Mg₂RhIn₅ (space group Cmcm, #63), (001) slab by r²SCAN -> work function 3.98 eV
BeCdGe₂As₄ (space group I4̄, #82) by r²SCAN -> magnetic moment 0.00 μB per atom
Sr3Ge2O7 (space group I4/mmm) by DD-r2SCANH with spin-orbit coupling -> calculated band gap 4.60 eV
Zr₂SiN (space group P6₃/mmc, #194), (112̄0) slab by r²SCAN -> surface energy 1.69 J/m²
GaV₃N₂ (space group P6₃/mmc, #194) by r²SCAN -> formation energy -0.98 eV per atom
TaGe (space group Pnma, #62) by r²SCAN -> density 12.71 g/cm³, energy above competing phases 264 meV/atom, cohesive energy 5.95 eV/atom, states at Fermi level 0.67 per eV per atom
HfSe₂ (space group P3̄m1, #164), P in an interstitial position (Pᵢ) by the study of a defect (r2SCAN+rVV10, against HSE06's band edges) -> defect's formation energy in mid-gap, under the growth that favours it 2.70 eV, interstitial's formation energy in mid-gap, from its element 2.70 eV
clinopyroxene ZnSiO₃ (space group C2/c, #15) by r2SCAN+rVV10 -> formation energy -2.50 eV per atom; vs experiment: formation enthalpy = -1262 kJ/mol (monoclinic, 298 K)
Cu₂HgSnSe₂S₂ (space group C2, #5), Pt in an interstitial position (Ptᵢ) by the study of a defect (r2SCAN, against HSE06's band edges) -> defect's formation energy in mid-gap, under the growth that favours it 2.22 eV, interstitial's formation energy in mid-gap, from its element 1.21 eV
beta-Rb₂C₂O₄, (121) slab by r²SCAN -> surface energy 0.28 J/m²
HoNiGa₂ (space group Cmcm, #63), (112) slab, no spin by r²SCAN -> work function 3.99 eV
K₄BaI₆ (space group R3̄c, #167) by r2SCAN+rVV10 -> density 3.55 g/cm³, energy above competing phases 72 meV/atom, cohesive energy 3.06 eV/atom
HfGe₁₁N₁₆ (space group Pm, #6), (201̄) slab by r²SCAN (remark: may be polar) -> surface energy 1.66 J/m²
tetragonal PbTiO₃ by r²SCAN -> magnetic moment 0.00 μB per atom
Ho₂NiIn (space group P4/mmm, #123), (103) slab, no spin by r²SCAN (remark: perhaps lowered by a distortion) -> surface energy 1.12 J/m²
ordered GdMg₁.₅Cd₀.₅ (space group P6₃/mmc, #194) by r²SCAN -> volume 25.6 Å³ per atom